DFT results

Q³ α-cristobalite SiO<sub>2</sub>(101) surface (4.9 SiOH nm⁻²), band of the O-H stretch of hydrogen-bonded OH bonded to Si (the lower in wavenumber of 2 such; one mode per cell) at the reacting site after the step O-Ru(EtCp)* + N2H4 → O-Ru(NHNH2)* + EtCpH (earlier: Ru(EtCp)(dmpd) binds at O-H and loses dmpd as Hdmpd; dmpd = 2,4-dimethylpentadienyl), supercell cross-section 1.6 nm²; rev-vdW-DF2 (remark: such values missed their lab check in r2SCAN+rVV10; the product may have lower forms); harmonic vibrational wavenumber ν̃ 2483 cm-1
ZB gallium arsenide, N-Te pair (NAs–TeAs), charge +1, Cs symmetry, local vibrational mode: the highest of 3, mainly a stretch of Ga-N; HSE06 at r2SCAN's lattice; harmonic wavenumber for a supercell of 64 lattice sites with single-k-point sampling 496 cm-1
polar orthorhombic hafnium oxide (space group #29), C-Mg pair (CO–MgHf), charge +4, at a 4-fold site of O, C1 symmetry, local vibrational mode: the highest of 4, mainly a stretch of O-C; RPBE at r2SCAN's lattice (remark: its lab check passed, but had no case like this); ω<sub>harm</sub> 1462 cm-1
clean W(110) surface, band of the antisymmetric C-H stretch of CH3 bonded to Si (2 modes per cell) at the reacting site after the step SiMe3(NMe2) → SiMe3* + NMe2*, supercell cross-section 1.1 nm²; DFT-PBEsol (remark: such values missed their lab check in r2SCAN+rVV10; the product may have lower forms); intensity-weighted mean harmonic frequency 3026 cm-1
2H-MoS2 (space group P63/mmc), N on S's site next to Se on S's site, 2H polytype, at the measured lattice, charge 0, C1 symmetry, local vibrational mode: the highest of 4; DFT-r2SCAN; ω<sub>harm</sub> 599 cm-1; localised-mode wavenumber in the harmonic approximation for ¹⁵N rather than ¹⁴N on the defect's N site 581 cm-1
Ge(100)-(2×1) with coadsorbed SH and H (one pair per dimer, all SH along one edge of the dimer row), band of the Ge-S stretch of SH bonded to Ge (mixed with the Ge-S stretch of S bonded to Ge and Si; 2 modes per cell) at the reacting site after the step S-H* + SiMe3(NMe2) → S-SiMe3* + HNMe2, supercell cross-section 1.3 nm²; rev-vdW-DF2 (remark: the product may have lower forms); intensity-weighted mean harmonic frequency 359 cm-1
amorphous InGaZnO4 with 6.9 OH per nm², band of the Ga-O stretch of OH bonded to Ga (one mode per cell) at the reacting site after the step O-AlCl2* + H2O → O-AlCl(OH)* + HCl (earlier: AlCl3 monomer binds at O-H and loses Cl as HCl), 1.2 nm² cell; DFT-PBEsol (remark: such values missed their lab check in r2SCAN+rVV10; one small patch, and a learned potential made the glass; the product may have lower forms); harmonic vibrational wavenumber ν̃ 583 cm-1
otherwise H-terminated Si(001)-2×1, band of the Ge-B stretch of BH2 bonded to Ge and Si (mixed with the bend of SiH bonded to B and two Si; skeletal bend at SiH bonded to B and two Si; the lower in wavenumber of 2 such; one mode per cell) at the reacting site after the step BH3(g) → BH2* + H* (at the two atoms of one dimer (bare Si and bare Ge)), supercell cross-section 2.4 nm²; rev-vdW-DF2 (remark: other bonds also changed, which the equation doesn't show; the product may have lower forms); harmonic vibrational wavenumber ν̃ 513 cm-1
α-gallium nitride, Fe-S pair (FeGa–SN), charge 0, Cs symmetry, local vibrational mode: the highest of 3, mainly a stretch of Ga-S, in a phonon gap; RPBE at r2SCAN's lattice (remark: its lab check passed, but had no case like this); ω<sub>harm</sub> 413 cm-1
β-Si3N4(0001) with 6.0 NH2 and 6.0 NH per nm², band of the Si-N stretch of NH2 bonded to Si (3 modes per cell) at the reacting site before the step N-H* + Si(nPr)Cl3 → N-Si(nPr)Cl2* + HCl, 1.5 nm² cell; rev-vdW-DF2 (remark: such values missed their lab check in r2SCAN+rVV10); intensity-weighted mean harmonic frequency 807 cm-1
ordered Hf<sub>0.5</sub>Zr<sub>0.5</sub>O<sub>2</sub> (space group #7), Ga-N pair (GaHf–NO), polar orthorhombic phase, Hf and Zr in alternate (001) planes, charge +3, at a 3-fold site of O, C1 symmetry, local vibrational mode: the highest of 2 found about its light atoms; DFT-r2SCAN (remark: its lab check passed, but had no case like this; further local modes may be missing); ω<sub>harm</sub> 1227 cm-1; localised-mode wavenumber in the harmonic approximation for ¹⁵N rather than ¹⁴N on the defect's N site 1204 cm-1; ω<sub>harm</sub> (¹⁶O→¹⁸O, one O at 1.31 Å from defect N) 1203 cm-1
bare Al(111), band of the C-O stretch of CO bonded to Mo (the lower in wavenumber of 2 such; 4 modes per cell) at the reacting site after the step Mo(CO)6 → Mo(CO)5* + CO*, 1.1 nm² cell; DFT-PBEsol (remark: such values missed their lab check in r2SCAN+rVV10; the product may have lower forms); intensity-weighted mean harmonic frequency 1994 cm-1
clean Ru(0001) surface, band of the rock of CH3 bonded to Si (the lower in wavenumber of 2 such; 3 modes per cell) at the reacting site after the step SiMe3* → SiMe2* + Me* (earlier: SiMe3(NMe2) dissociates at its bond to NMe2), supercell cross-section 1.0 nm²; r2SCAN+rVV10 (remark: such values missed their lab check in r2SCAN+rVV10; the product may have lower forms); intensity-weighted mean harmonic frequency 704 cm-1; harmonic wavenumber with deuterium substituted for hydrogen 574 cm-1
zinc-blende indium phosphide, N-P pair (NP–PIn), charge 0, C3v symmetry, local vibrational mode: the 3rd highest of 7 found about its light atoms; PBEsol at r2SCAN's lattice (remark: further local modes may be missing); harmonic wavenumber for a supercell of 64 lattice sites with single-k-point sampling 353 cm-1
hydroxylated (0001) surface of hexagonal La<sub>2</sub>O<sub>3</sub> with 10.0 OH groups per square nanometer, band of the Mo-O stretch of O bonded to La and Mo (one mode per cell) at the reacting site after the step O-H* + MoO2Cl2 → O-MoO2Cl* + HCl, supercell cross-section 1.2 nm²; rev-vdW-DF2 (remark: such values missed their lab check in r2SCAN+rVV10; one of several forms of this termination; the product may have lower forms); harmonic vibrational wavenumber ν̃ 866 cm-1
Ir(111) surface with a (2×2) overlayer of O in fcc hollows at 0.25 ML coverage, band of the C-C stretch of CH3 bonded to C (mixed with the rock of CH3 bonded to C; bend of CH bonded to two C and Ru; one mode per cell) at the reacting site after the step Ru(EtCp)2 → C14H17Ru* + H* (Ru(EtCp)2 dissociates at a C-H bond of an ethyl's CH3), supercell cross-section 1.0 nm²; DFT-PBEsol (remark: such values missed their lab check in r2SCAN+rVV10; the product may have lower forms); harmonic vibrational wavenumber ν̃ 963 cm-1